At the r²SCAN molecular dynamics level, one impact of a neutral 5 eV Cl atom on β-Si3N4(0001) (clean, reconstructed surface) (incidence along the surface normal, lateral distance 1.78 Å to the N atom 0.8 Å below the top and 0.46 Å to the Si atom 1.9 Å below the top, slab temperature 0 K) (remark: the total energy wasn't well conserved; one trajectory, not a mean) shows a kinetic energy of all atoms neither sputtered nor reflected at the end of the run (257 fs) of 1.72 eV, a rise in the system's potential energy when the run ends at 257 fs of -0.23 eV and an energy transferred to the surrounding solid, modelled by damping, over the full 257 fs trajectory of 3.63 eV.